Formula	Case	Method	net intrinsic atomic orbital charge of the outer-sphere water molecules [e]
[Pb(C$_3$H$_4$N$_2$)(H$_2$O)$_5$]²⁺ dissolved in water	pentagonal pyramidal, singlet, ligand bound by 1 ring N, protonated at ring N; ligand, in any protonation state: pyrazole	ωB97M-V/SMD//B3LYP-D4 with 12 explicit outer waters	0.41
neutral complex [Co(C$_2$H$_6$O$_7$P$_2$)(H$_2$O)$_4$] in water	octahedral, quartet, ligand bound by 2 phosphoryl O, protonated at alcohol O and phosphoryl O ×2; ligand, in any protonation state: 1-hydroxyethane-1,1-diphosphonate	ωB97M-V/SMD//B3LYP-D4 with 12 explicit outer waters	0.26
aqueous [Cu(C6H4N3)(H2O)4]⁺	square pyramidal, doublet, ligand bound by 1 ring N; ligand, in any protonation state: benzotriazole	ωB97M-V/SMD//B3LYP-D4 with 12 explicit outer waters	0.30
neutral complex [Ce(SO$_4$)(OH)(H$_2$O)$_6$] in water	dodecahedral, doublet, ligand bound by 1 sulfuryl O; ligand, in any protonation state: sulfate	ωB97M-V/SMD//B3LYP-D4 with 12 explicit outer waters	-0.03